Simulation summary

## InMe3 adsorbed on AlN(10-10), with one F on each top Al and one H on each top N, coverage 1.08 per nm², intact
r2SCAN+rVV10 results
shortest bond from adsorbate In to surface F: 2.49 Å
maximum adsorption-induced In–C bond length change: 0.014 Å